Calculated properties

crystal & symmetry & system & theory & remark & result \\
\hline
2H-aluminum nitride & - & P_N, electrically neutral & HSE06 (partly with r²SCAN force constants) + T-matrix & not checked against measurements & lowest resonant phonon-scattering frequency (sharp or broad, from the scattering phase shifts) 5.4 THz \\
GaN(101̄0) with NH₂ and H coadsorbed on all surface Ga and N sites, respectively (one per site) & - & reaction N-H* + Ti(NMe2)4 → N-Ti(NMe2)3* + HNMe2 (first ligand exchange), computational cell spanning 0.99 nm^2 & rev-vdW-DF2//r²SCAN+rVV10 & not checked against measurements & adsorption energy before reaction (negative if bound) -0.65 eV; reaction energy (from the separated reactants to the separated products) -0.33 eV; reaction energy (from the separated reactants to the adsorbed products, before desorption) -0.11 eV \\
antiparallel bilayer of WGe2N4 in AbBcBbA CbBaBbC stacking & - & sites labeled bottom to top, uppercase for anions and lowercase for cations & rev-vdW-DF2 & not checked against measurements & valence band maximum relative to the vacuum above -5.473 eV; conduction band minimum relative to the vacuum above -4.242 eV \\
C₂H₄(ads) on clean Cu(100) & - & adsorbed without dissociation, 0.99/nm² & r²SCAN+rVV10 & this method missed its lab check & adsorption energy (negative if bound) -0.77 eV \\
surface reaction Si₂Cl₆* → SiCl₂SiCl₃* + Cl* on silicon-terminated NiSi₂(111) precovered with 5.2 CO/nm² & - & periodic surface cell of 1.15 square nanometres & harmonic transition-state theory on RPBE//rev-vdW-DF2 & the surface itself rearranges; may be too fast, as any rise to the separated fragments isn't counted; the reactant is unbound in this method, so this means little & log10 of the forward rate constant in s⁻¹ (200 °C) -8.7; log10 of the forward rate constant in s⁻¹ (300 °C) -5.1; log10 of the forward rate constant in s⁻¹ (400 °C) -2.6 \\
polar Pca2_1 Hf₀.₅Zr₀.₅O₂(001) slab between the (110) faces of two tungsten electrodes shorted together & - & 8 cation planes thick, ordered alloy, bcc W strained to fit the film, single domain, polarization counted from cubic fluorite, with Ga in place of all the outermost cations and 1/2 O removed for each outermost cation at its top interface, at the bottom electrode & PBEsol with a finer k-mesh on r²SCAN+rVV10 geometries & the same calculation in r2SCAN+rVV10 missed its lab check; an interface reacted; includes any change in the interface's bonding & change in the electron barrier on polarization switching (pointing away from the electrode minus toward it) -0.42 eV \\
monoclinic hafnium oxide & #14 & Lu_Hf–Ti_Hf, charge +1, spin 1, about C1 symmetry, nucleus: O with 1 Ti at 2.08 Å and 2 Hf at 2.23 to 2.27 Å, with the most spin & PBEsol on HSE06 geometries & - & isotropic ¹⁷O hyperfine coupling a -10.8 MHz; axial ¹⁷O hyperfine coupling b (A∥ = a + 2b) -39.2 MHz; quadrupole coupling eQVzz/h of ¹⁷O -7.75 MHz; net spin on the atom (in its Voronoi cell) 0.537 electrons \\
H₂O* → OH* + H* on EtCp-precovered Rh(111) (1.9 EtCp/nm²) & - & periodic surface cell of 1.57 square nanometres & rev-vdW-DF2 & this method missed its lab check on clean surfaces' barriers & activation barrier from the adsorbed reactant 0.75 eV; reverse activation barrier from the separately adsorbed products 0.82 eV; energy of the transition state relative to the gas-phase reactant 0.30 eV \\
bixbyite yttrium oxide & - & Co_Y, charge -2, spin 1, on the Y site with 6 O at a mean 2.28 Å, about C1 symmetry, nucleus: Y with 6 O at 2.21 to 2.36 Å, 3.26 Å from the atom with the most spin & r²SCAN on HSE06 geometries & - & net spin on the atom (in its Voronoi cell) -0.026 electrons \\
In-Zn-O in the amorphous phase (In:Zn at. ratio 1:5) & - & Zn atom (neighbours O at 1.94, 2.02, 2.03 and 2.15 Å; nearest metal Zn at 2.84 Å; 2.38 Å from the defect) at interstitial H (charge +1; as a hydroxyl; nearest metals Zn at 2.2 Å, Zn at 2.4 Å, Zn at 2.6 Å, Zn at 2.7 Å and In at 2.8 Å) & r²SCAN ΔSCF & not checked against measurements; a learned potential made the glass; without the cell's charged background, about 0.2 eV higher per unit of positive charge & core-level Zn 2p binding-energy shift (relative to its element's mean in the defect-free film) 0.42 eV \\
elementary step Ti(CH₃)Cl₃* → TiCl₃* + CH₃* on the Si-terminated C54-TiSi₂(111) slab bearing 5.9 I per nm² & - & periodic surface cell of 1.36 square nanometres & harmonic transition-state theory on rev-vdW-DF2 & this method missed its lab check on clean surfaces' barriers; an adsorbed state may be short-lived; the layer has a lower arrangement that the search missed; only an estimate, as no saddle converged; may be too fast, as any rise to the separated fragments isn't counted & log10 of the forward rate constant in s⁻¹ (200 °C) 5.8; log10 of the forward rate constant in s⁻¹ (300 °C) 6.7; log10 of the forward rate constant in s⁻¹ (400 °C) 7.4 \\
amorphous In-Ga-Zn oxide (In:Ga:Zn = 2:1:1) & - & O atom (neighbours Ga at 1.92 Å (which has 4 O), In at 2.11 Å (5 O), In at 2.17 Å (5 O), In at 2.27 Å (6 O)), defect-free, quenched sample 5, 1 eV broadening, energy scale calibrated to ZnO's measured peak & LAK with a full core hole on r²SCAN geometries & not checked against measurements; a learned potential made the glass & peak cross-section of the O K-edge absorption (1st of 2 peaks) 1.19 Mb; peak cross-section of the O K-edge absorption (2nd of 2 peaks) 0.61 Mb \\
thermal ALD of Ni on Ni(111) from Ni(dmap)2, then H2O2 & - & doses: 10 Pa for 2 s then 100 Pa for 10 s, with 5 s purges, dmap: 1-dimethylamino-2-propoxide & a mean-field microkinetic model on rev-vdW-DF2 (worse than guessing on published processes) & this model missed its lab check; may miss an oxide, with no Hubbard U; the model has no sink for the precursor's carbon, so any that stays limits growth; no growth of Ni, with solid C favoured; that may be false, as this functional puts deposition too far uphill & net Ni growth per cycle (100 °C) 0.00 atoms/nm² \\
gaseous GaMe(hmds) & - & name: (bis(trimethylsilyl)amido)(methyl)gallium & ωB97M-V//ωB97X-D3(BJ) & not checked against measurements & adiabatic electron affinity 1.60 eV \\
a-InGaZnO (In:Ga:Zn = 1:2:1) & - & Zn atom (bonded to 5 O; to 6 O without the defect; 2.73 Å from the defect) at interstitial H (charge +1; as a hydroxyl; nearest metals Ga at 2.4 Å, Ga at 2.4 Å, Zn at 2.6 Å, Zn at 2.7 Å and In at 2.8 Å) & HSE06 on r²SCAN geometries & such values missed their lab check; a learned potential made the glass & quadrupole coupling C_Q of ⁶⁷Zn -20.2 MHz \\
reaction SiH₃N(CH₃)₂* → SiH₂N(CH₃)₂* + H* on Si-terminated tetragonal MoSi₂(112) precovered with 4.0 N(CH₃)₂ per nm² & - & periodic surface cell of 1.24 square nanometres & optB88-vdW//rev-vdW-DF2 & the same calculation in rev-vdW-DF2 missed its lab check on clean surfaces' barriers; the surface itself rearranges; it binds differently on the clean surface & energy of the transition state less that on the clean surface, both relative to the gas 1.62 eV \\